First-principles data

| compound | symmetry | system | functional | remark | result |
|---|---|---|---|---|---|
| C | Fd-3m | B on C's site next to Sn on C's site, in its lowest form at each charge | hybrid DFT (HSE06) | - | ε(+1/0) − E_VBM at ΔV/V = -1.5% (hydrostatic) 1.321 eV; ε(+1/0) − E_VBM at ΔV/V = +1.5% (hydrostatic) 1.247 eV; defect level (+1/0) above Ev with -2% biaxial strain in the (001) plane, in the energetically preferred orientation 1.265 eV; defect level (+1/0) above Ev with +2% biaxial strain in the (001) plane, in the energetically preferred orientation 0.976 eV; Fermi level above EV at which the stable charge state changes between +1 and 0, for the lowest-energy defect orientation at -1% strain under uniaxial stress along [110] 1.289 eV; Fermi level above EV at which the stable charge state changes between +1 and 0, for the lowest-energy defect orientation at +1% strain under uniaxial stress along [110] 1.225 eV |
| monoclinic ZrO2 | P21/c, No. 14 | complex formed by Ca on the Zr site and Ge on the Zr site, ground-state configuration in each charge state | hybrid DFT (HSE06) | the pair may not be bound; its two charges lie on unlike sites or axes; not checked against measurements | ε(-2/-4) − E_VBM at ΔV/V = -1.5% (hydrostatic) 4.387 eV; ε(-2/-4) − E_VBM at ΔV/V = +1.5% (hydrostatic) 4.131 eV; Fermi level above EV at which the stable charge state changes between -2 and -4, with -2% biaxial strain in the (001) plane 4.669 eV; Fermi level above EV at which the stable charge state changes between -2 and -4, with +2% biaxial strain in the (001) plane 3.893 eV; thermodynamic transition level ε(-2/-4) relative to the valence band maximum, uniaxial stress along [100] giving -1% strain 4.323 eV; thermodynamic transition level ε(-2/-4) relative to the valence band maximum, uniaxial stress along [100] giving +1% strain 4.177 eV |
| monoclinic HfO2 | P21/c | La on Hf's site next to interstitial Cu, in its lowest form at each charge | hybrid DFT (HSE06) | the supercell may bias an open shell's anisotropy; not checked against measurements | ε(+1/0) − E_VBM at ΔV/V = -1.5% (hydrostatic) 2.618 eV; ε(+1/0) − E_VBM at ΔV/V = +1.5% (hydrostatic) 2.700 eV; Fermi level above EV at which the stable charge state changes between +1 and 0, with -2% biaxial strain in the (001) plane 2.639 eV; Fermi level above EV at which the stable charge state changes between +1 and 0, with +2% biaxial strain in the (001) plane 2.662 eV; thermodynamic transition level ε(+1/0) relative to the valence band maximum, uniaxial stress along [100] giving -1% strain 2.629 eV; thermodynamic transition level ε(+1/0) relative to the valence band maximum, uniaxial stress along [100] giving +1% strain 2.703 eV |
| CuAu-type In0.5Ga0.5As | - | Ta on the Ga site, chemically ordered alloy, most stable configuration at every charge state | hybrid DFT (HSE06) | not checked against measurements | ε(+2/+1) − E_VBM at ΔV/V = -1.5% (hydrostatic) 0.124 eV; ε(+2/+1) − E_VBM at ΔV/V = +1.5% (hydrostatic) 0.171 eV; Fermi level above EV at which the stable charge state changes between +2 and +1, with -2% biaxial strain in the (001) plane 0.079 eV; Fermi level above EV at which the stable charge state changes between +2 and +1, with +2% biaxial strain in the (001) plane 0.184 eV; (+2/+1) charge transition level relative to the valence band maximum, -1% strain from uniaxial stress along [100] (tetragonal cell) 0.093 eV; (+2/+1) charge transition level relative to the valence band maximum, +1% strain from uniaxial stress along [100] (tetragonal cell) 0.130 eV |
| alpha-Al2O3 | R-3c, No. 167 | complex formed by Ge on the Al site and La on the Al site, ground-state configuration in each charge state | hybrid DFT (HSE06) | its two charges lie on unlike sites or axes; not checked against measurements | ε(+1/-1) − E_VBM at ΔV/V = -1.5% (hydrostatic) 5.793 eV; ε(+1/-1) − E_VBM at ΔV/V = +1.5% (hydrostatic) 5.556 eV; Fermi level above EV at which the stable charge state changes between +1 and -1, with -2% biaxial strain in the (001) plane 5.973 eV; Fermi level above EV at which the stable charge state changes between +1 and -1, with +2% biaxial strain in the (001) plane 5.161 eV; Fermi level above EV at which the stable charge state changes between +1 and -1, for the lowest-energy defect orientation at -1% strain under uniaxial stress along [100] 5.709 eV; Fermi level above EV at which the stable charge state changes between +1 and -1, for the lowest-energy defect orientation at +1% strain under uniaxial stress along [100] 5.570 eV |
| 4H-SiC | - | complex formed by Be on the Si site and vanadium on the Si site, ground-state configuration in each charge state | hybrid DFT (HSE06) | not checked against measurements | ε(-1/-2) − E_VBM at ΔV/V = -1.5% (hydrostatic) 2.029 eV; ε(-1/-2) − E_VBM at ΔV/V = +1.5% (hydrostatic) 1.936 eV; Fermi level above EV at which the stable charge state changes between -1 and -2, with -2% biaxial strain in the (001) plane 2.048 eV; Fermi level above EV at which the stable charge state changes between -1 and -2, with +2% biaxial strain in the (001) plane 1.752 eV; Fermi level above EV at which the stable charge state changes between -1 and -2, for the lowest-energy defect orientation at -1% strain under uniaxial stress along [100] 1.950 eV; Fermi level above EV at which the stable charge state changes between -1 and -2, for the lowest-energy defect orientation at +1% strain under uniaxial stress along [100] 1.932 eV |
| cubic BAs | - | Zn on the B site, ground-state configuration in each charge state | hybrid DFT (HSE06) | not checked against measurements | ε(0/-1) − E_VBM at ΔV/V = -1.5% (hydrostatic) 0.041 eV; ε(0/-1) − E_VBM at ΔV/V = +1.5% (hydrostatic) 0.044 eV; defect level (0/-1) above Ev with -2% biaxial strain in the (001) plane, in the energetically preferred orientation 0.017 eV; Fermi level above EV at which the stable charge state changes between 0 and -1, for the lowest-energy defect orientation at -1% strain under uniaxial stress along [110] 0.031 eV; Fermi level above EV at which the stable charge state changes between 0 and -1, for the lowest-energy defect orientation at +1% strain under uniaxial stress along [110] 0.021 eV |
| Si-I | - | complex formed by a substitutional Zn dopant and interstitial F, ground-state configuration in each charge state | hybrid DFT (HSE06) | - | ε(0/-1) − E_VBM at ΔV/V = -1.5% (hydrostatic) 0.449 eV; ε(0/-1) − E_VBM at ΔV/V = +1.5% (hydrostatic) 0.449 eV; defect level (0/-1) above Ev with +2% biaxial strain in the (001) plane, in the energetically preferred orientation 0.289 eV; Fermi level above EV at which the stable charge state changes between 0 and -1, for the lowest-energy defect orientation at -1% strain under uniaxial stress along [110] 0.402 eV; Fermi level above EV at which the stable charge state changes between 0 and -1, for the lowest-energy defect orientation at +1% strain under uniaxial stress along [110] 0.423 eV |
| rhombohedral LaAlO3 | R-3c, No. 167 | Bi on the Al site, ground-state configuration in each charge state | hybrid DFT (HSE06) | rough, as the host's stress is far from linear; not checked against measurements | ε(+2/0) − E_VBM at ΔV/V = -1.5% (hydrostatic) 3.084 eV; ε(+2/0) − E_VBM at ΔV/V = +1.5% (hydrostatic) 2.867 eV; Fermi level above EV at which the stable charge state changes between +2 and 0, with +2% biaxial strain in the (001) plane 2.548 eV; thermodynamic transition level ε(+2/0) relative to the valence band maximum, uniaxial stress along [100] giving -1% strain 2.956 eV |
| ordered Hf0.5Zr0.5O2 | Pc, No. 7 | complex formed by N on the O site and W on the Hf site, chemically ordered alloy, most stable configuration at every charge state | hybrid DFT (HSE06) | the supercell may bias an open shell's anisotropy; not checked against measurements | ε(+1/0) − E_VBM at ΔV/V = -1.5% (hydrostatic) 3.775 eV; ε(+1/0) − E_VBM at ΔV/V = +1.5% (hydrostatic) 3.603 eV; Fermi level above EV at which the stable charge state changes between +1 and 0, with -2% biaxial strain in the (001) plane 3.830 eV; thermodynamic transition level ε(+1/0) relative to the valence band maximum, uniaxial stress along [100] giving -1% strain 3.713 eV; thermodynamic transition level ε(+1/0) relative to the valence band maximum, uniaxial stress along [100] giving +1% strain 3.659 eV |
| HfSiO4 | I41/amd | Al on Si's site next to Si on Hf's site, in its lowest form at each charge | hybrid DFT (HSE06) | the supercell may bias an open shell's anisotropy; not checked against measurements | ε(-1/-2) − E_VBM at ΔV/V = -1.5% (hydrostatic) 5.817 eV; ε(-1/-2) − E_VBM at ΔV/V = +1.5% (hydrostatic) 5.312 eV; Fermi level above EV at which the stable charge state changes between -1 and -2, with -2% biaxial strain in the (001) plane 6.296 eV; Fermi level above EV at which the stable charge state changes between -1 and -2, with +2% biaxial strain in the (001) plane 4.840 eV; Fermi level above EV at which the stable charge state changes between -1 and -2, for the lowest-energy defect orientation at -1% strain under uniaxial stress along [100] 5.731 eV; Fermi level above EV at which the stable charge state changes between -1 and -2, for the lowest-energy defect orientation at +1% strain under uniaxial stress along [100] 5.413 eV |
| zincblende ZnS | - | complex formed by Na on the Zn site and Na on the Zn site, ground-state configuration in each charge state | hybrid DFT (HSE06) | the pair may not be bound; not checked against measurements | ε(0/-2) − E_VBM at ΔV/V = -1.5% (hydrostatic) 1.050 eV; ε(0/-2) − E_VBM at ΔV/V = +1.5% (hydrostatic) 1.038 eV; defect level (0/-2) above Ev with -2% biaxial strain in the (001) plane, in the energetically preferred orientation 1.072 eV; defect level (0/-2) above Ev with +2% biaxial strain in the (001) plane, in the energetically preferred orientation 0.979 eV; Fermi level above EV at which the stable charge state changes between 0 and -2, for the lowest-energy defect orientation at -1% strain under uniaxial stress along [110] 1.040 eV; Fermi level above EV at which the stable charge state changes between 0 and -2, for the lowest-energy defect orientation at +1% strain under uniaxial stress along [110] 1.027 eV |
| cubic Y2O3 | Ia-3 | Ge on Y's site next to Si on Y's site, in its lowest form at each charge | hybrid DFT (HSE06) | its two charges lie on unlike sites or axes; not checked against measurements | ε(0/-2) − E_VBM at ΔV/V = -1.5% (hydrostatic) 5.045 eV; ε(0/-2) − E_VBM at ΔV/V = +1.5% (hydrostatic) 4.867 eV; defect level (0/-2) above Ev with -2% biaxial strain in the (001) plane, in the energetically preferred orientation 5.085 eV; defect level (0/-2) above Ev with +2% biaxial strain in the (001) plane, in the energetically preferred orientation 4.797 eV; Fermi level above EV at which the stable charge state changes between 0 and -2, for the lowest-energy defect orientation at -1% strain under uniaxial stress along [110] 4.955 eV; Fermi level above EV at which the stable charge state changes between 0 and -2, for the lowest-energy defect orientation at +1% strain under uniaxial stress along [110] 4.892 eV |
| wurtzite GaN | P63mc | Ge on Ga's site next to Li on Ga's site, in its lowest form at each charge | hybrid DFT (HSE06) | its two charges lie on unlike sites or axes; not checked against measurements | ε(+1/0) − E_VBM at ΔV/V = -1.5% (hydrostatic) 0.236 eV; ε(+1/0) − E_VBM at ΔV/V = +1.5% (hydrostatic) 0.288 eV; Fermi level above EV at which the stable charge state changes between +1 and 0, with -2% biaxial strain in the (001) plane 0.166 eV; Fermi level above EV at which the stable charge state changes between +1 and 0, with +2% biaxial strain in the (001) plane 0.245 eV; Fermi level above EV at which the stable charge state changes between +1 and 0, for the lowest-energy defect orientation at -1% strain under uniaxial stress along [100] 0.232 eV; Fermi level above EV at which the stable charge state changes between +1 and 0, for the lowest-energy defect orientation at +1% strain under uniaxial stress along [100] 0.258 eV |
| cubic InP | F-43m, No. 216 | Ta on the In site, ground-state configuration in each charge state | hybrid DFT (HSE06) | - | ε(+2/+1) − E_VBM at ΔV/V = -1.5% (hydrostatic) 0.518 eV; ε(+2/+1) − E_VBM at ΔV/V = +1.5% (hydrostatic) 0.566 eV; defect level (+2/+1) above Ev with -2% biaxial strain in the (001) plane, in the energetically preferred orientation 0.413 eV; defect level (+2/+1) above Ev with +2% biaxial strain in the (001) plane, in the energetically preferred orientation 0.425 eV; Fermi level above EV at which the stable charge state changes between +2 and +1, for the lowest-energy defect orientation at -1% strain under uniaxial stress along [110] 0.477 eV; Fermi level above EV at which the stable charge state changes between +2 and +1, for the lowest-energy defect orientation at +1% strain under uniaxial stress along [110] 0.513 eV |
| β-Si3N4 | P63/m, No. 176 | complex formed by Hf on the Si site and Hf on the Si site, ground-state configuration in each charge state | hybrid DFT (HSE06) | the supercell may bias an open shell's anisotropy; not checked against measurements | ε(0/-1) − E_VBM at ΔV/V = -1.5% (hydrostatic) 4.180 eV; ε(0/-1) − E_VBM at ΔV/V = +1.5% (hydrostatic) 4.095 eV; Fermi level above EV at which the stable charge state changes between 0 and -1, with -2% biaxial strain in the (001) plane 4.227 eV; Fermi level above EV at which the stable charge state changes between 0 and -1, with +2% biaxial strain in the (001) plane 4.111 eV; Fermi level above EV at which the stable charge state changes between 0 and -1, for the lowest-energy defect orientation at -1% strain under uniaxial stress along [100] 4.126 eV; Fermi level above EV at which the stable charge state changes between 0 and -1, for the lowest-energy defect orientation at +1% strain under uniaxial stress along [100] 4.136 eV |
| bixbyite In2O3 | - | complex formed by C on the O site and Ti on the In site, ground-state configuration in each charge state | hybrid DFT (HSE06) | the supercell may bias an open shell's anisotropy; not checked against measurements | ε(+2/+1) − E_VBM at ΔV/V = -1.5% (hydrostatic) 2.340 eV; ε(+2/+1) − E_VBM at ΔV/V = +1.5% (hydrostatic) 2.444 eV; defect level (+2/+1) above Ev with -2% biaxial strain in the (001) plane, in the energetically preferred orientation 2.337 eV; defect level (+2/+1) above Ev with +2% biaxial strain in the (001) plane, in the energetically preferred orientation 2.449 eV; Fermi level above EV at which the stable charge state changes between +2 and +1, for the lowest-energy defect orientation at -1% strain under uniaxial stress along [110] 2.367 eV; Fermi level above EV at which the stable charge state changes between +2 and +1, for the lowest-energy defect orientation at +1% strain under uniaxial stress along [110] 2.392 eV |
| wurtzite AlN | P63mc, No. 186 | complex formed by Si on the Al site and Ti on the Al site, ground-state configuration in each charge state | hybrid DFT (HSE06) | not checked against measurements | ε(+1/0) − E_VBM at ΔV/V = -1.5% (hydrostatic) 4.402 eV; ε(+1/0) − E_VBM at ΔV/V = +1.5% (hydrostatic) 4.320 eV; Fermi level above EV at which the stable charge state changes between +1 and 0, with -2% biaxial strain in the (001) plane 4.666 eV; Fermi level above EV at which the stable charge state changes between +1 and 0, with +2% biaxial strain in the (001) plane 4.053 eV; Fermi level above EV at which the stable charge state changes between +1 and 0, for the lowest-energy defect orientation at -1% strain under uniaxial stress along [100] 4.424 eV; Fermi level above EV at which the stable charge state changes between +1 and 0, for the lowest-energy defect orientation at +1% strain under uniaxial stress along [100] 4.303 eV |
| rocksalt MgO | - | complex formed by Sc on the Mg site and Sc on the Mg site, ground-state configuration in each charge state | hybrid DFT (HSE06) | the supercell may bias an open shell's anisotropy; not checked against measurements | ε(+1/0) − E_VBM at ΔV/V = -1.5% (hydrostatic) 6.075 eV; ε(+1/0) − E_VBM at ΔV/V = +1.5% (hydrostatic) 6.034 eV; defect level (+1/0) above Ev with -2% biaxial strain in the (001) plane, in the energetically preferred orientation 6.041 eV; defect level (+1/0) above Ev with +2% biaxial strain in the (001) plane, in the energetically preferred orientation 6.007 eV; Fermi level above EV at which the stable charge state changes between +1 and 0, for the lowest-energy defect orientation at -1% strain under uniaxial stress along [110] 6.006 eV; Fermi level above EV at which the stable charge state changes between +1 and 0, for the lowest-energy defect orientation at +1% strain under uniaxial stress along [110] 5.994 eV |
| ZrSiO4 | I41/amd, No. 141 | complex formed by F on the O site and a vacant Zr site, ground-state configuration in each charge state | hybrid DFT (HSE06) | not checked against measurements | ε(-1/-3) − E_VBM at ΔV/V = -1.5% (hydrostatic) 1.941 eV; ε(-1/-3) − E_VBM at ΔV/V = +1.5% (hydrostatic) 1.837 eV; Fermi level above EV at which the stable charge state changes between -1 and -3, with -2% biaxial strain in the (001) plane 1.976 eV; Fermi level above EV at which the stable charge state changes between -1 and -3, with +2% biaxial strain in the (001) plane 1.825 eV; Fermi level above EV at which the stable charge state changes between -1 and -3, for the lowest-energy defect orientation at -1% strain under uniaxial stress along [100] 1.931 eV; Fermi level above EV at which the stable charge state changes between -1 and -3, for the lowest-energy defect orientation at +1% strain under uniaxial stress along [100] 1.894 eV |
| sinoite (Si2N2O) | - | Sc on the Si site, ground-state configuration in each charge state | hybrid DFT (HSE06) | the supercell may bias an open shell's anisotropy; not checked against measurements | ε(+1/0) − E_VBM at ΔV/V = -1.5% (hydrostatic) 0.112 eV; ε(+1/0) − E_VBM at ΔV/V = +1.5% (hydrostatic) 0.050 eV; Fermi level above EV at which the stable charge state changes between +1 and 0, with -2% biaxial strain in the (001) plane 0.195 eV; Fermi level above EV at which the stable charge state changes between +1 and 0, with +2% biaxial strain in the (001) plane 0.033 eV; thermodynamic transition level ε(+1/0) relative to the valence band maximum, uniaxial stress along [100] giving -1% strain 0.097 eV; thermodynamic transition level ε(+1/0) relative to the valence band maximum, uniaxial stress along [100] giving +1% strain 0.058 eV |
| wurtzite BeO | P63mc, No. 186 | complex formed by F on the O site and F on the O site, ground-state configuration in each charge state | hybrid DFT (HSE06) | not checked against measurements | ε(0/-2) − E_VBM at ΔV/V = -1.5% (hydrostatic) 8.338 eV; ε(0/-2) − E_VBM at ΔV/V = +1.5% (hydrostatic) 8.141 eV; Fermi level above EV at which the stable charge state changes between 0 and -2, with -2% biaxial strain in the (001) plane 8.198 eV; Fermi level above EV at which the stable charge state changes between 0 and -2, with +2% biaxial strain in the (001) plane 8.098 eV; Fermi level above EV at which the stable charge state changes between 0 and -2, for the lowest-energy defect orientation at -1% strain under uniaxial stress along [100] 8.192 eV; Fermi level above EV at which the stable charge state changes between 0 and -2, for the lowest-energy defect orientation at +1% strain under uniaxial stress along [100] 8.202 eV |
| α-quartz SiO2 | P3221 | Hf on Si's site next to interstitial H, in its lowest form at each charge | hybrid DFT (HSE06) | not checked against measurements | ε(+1/-1) − E_VBM at ΔV/V = -1.5% (hydrostatic) 4.852 eV; ε(+1/-1) − E_VBM at ΔV/V = +1.5% (hydrostatic) 4.821 eV; Fermi level above EV at which the stable charge state changes between +1 and -1, with -2% biaxial strain in the (001) plane 4.869 eV; Fermi level above EV at which the stable charge state changes between +1 and -1, with +2% biaxial strain in the (001) plane 4.816 eV; Fermi level above EV at which the stable charge state changes between +1 and -1, for the lowest-energy defect orientation at -1% strain under uniaxial stress along [100] 4.850 eV; Fermi level above EV at which the stable charge state changes between +1 and -1, for the lowest-energy defect orientation at +1% strain under uniaxial stress along [100] 4.825 eV |